First-principles data

Compound  System  Method  Remark  Hf 4f7/2 binding energy (referenced to the vacuum level of the adsorbate-free surface, calibrated to one measured line) [eV]
clean m-HfO2(001)  surface Hf atom (bonded to 4 O, and to 2 C of the adsorbate; 0.8 Å below the adsorbate-free surface's top heavy atom) beside intact adsorbed RuCp2, adsorbate coverage of 0.95 per nm²  PBEsol ΔSCF on r²SCAN+rVV10 geometries  its lab check passed, but had no case like this; the surface is metastable, as it has a lower form; its calibration, in a metal, may not carry over; a bond of the surface opens; less sure, as electrons probably drifted into a level that the hole pulls down; less sure for a transition metal in a compound  21.86